Computed values

compound & case & theory & remark & result \\
\hline
a parallel bilayer of WS2 on MoS2 in AbA CaC stacking & sites lettered from the bottom, anions in capitals, strained to a common lattice & optB86b-vdW & not checked against measurements & potential step (top vacuum minus bottom vacuum) 93.0 mV; wavenumber of the rigid-layer shear mode 19.8 cm-1; layer-breathing phonon frequency with the layers treated as rigid 32.9 cm-1 \\
a bilayer of H-MoSTe (S-Mo-Te from the bottom) on MoSe2 in AbA BcB stacking & sites lettered from the bottom, anions in capitals, strained to a common lattice & rev-vdW-DF2 & not checked against measurements & potential step (top vacuum minus bottom vacuum) 1282.2 mV; wavenumber of the rigid-layer shear mode 19.7 cm-1; layer-breathing phonon frequency with the layers treated as rigid 31.2 cm-1 \\
4-layer stack of InSe in AbbA BaaB AccA CaaC stacking & sites lettered from the bottom, anions in capitals & HSE06-D3(BJ) on r2SCAN+rVV10 geometries & not checked against measurements & potential step (top vacuum minus bottom vacuum) 0.6 mV; vertical electric polarisation P_2D (upwards taken as positive) 0.005 pC/m \\
a 4-layer stack of WSe2 in AbA CaC AcA CbC stacking & sites lettered from the bottom, anions in capitals & HSE06-D3(BJ) on r2SCAN+rVV10 geometries & not checked against measurements & potential step (top vacuum minus bottom vacuum) 0.1 mV; vertical electric polarisation P_2D (upwards taken as positive) 0.001 pC/m \\
antiparallel bilayer of GaS on H-MoTe2 in AbA BaaB stacking & sites lettered from the bottom, anions in capitals, strained to a common lattice & optB86b-vdW & not checked against measurements & potential step (top vacuum minus bottom vacuum) 1.5 mV; wavenumber of the rigid-layer shear mode 15.6 cm-1; layer-breathing phonon frequency with the layers treated as rigid 28.2 cm-1 \\
polar AbA BcB configuration of parallel bilayer WS$_{2}$ & at +1% biaxial strain, sites lettered from the bottom, anions in capitals & optB86b-vdW & not checked against measurements & potential step (top vacuum minus bottom vacuum) -60.6 mV; wavenumber of the rigid-layer shear mode 17.4 cm-1; layer-breathing phonon frequency with the layers treated as rigid 29.3 cm-1; E$_{VB}$(K) − E_(VB−1)(K) 68 meV; atom-averaged electrostatic potential of the upper layer minus that of the lower layer -59.9 mV \\
an 8-layer stack of MoSe2 in AbA BcB CaC AbA BcB CaC AbA BcB stacking & sites lettered from the bottom, anions in capitals & HSE06-D3(BJ) on r2SCAN+rVV10 geometries & not checked against measurements & potential step (top vacuum minus bottom vacuum) -335.6 mV; vertical electric polarisation P_2D (upwards taken as positive) -2.971 pC/m \\
parallel bilayer of WSi2N4 on MoSi2N4 in AbBcBbA AbBcBbA stacking & sites lettered from the bottom, anions in capitals, strained to a common lattice & optB86b-vdW & not checked against measurements & potential step (top vacuum minus bottom vacuum) 1.3 mV \\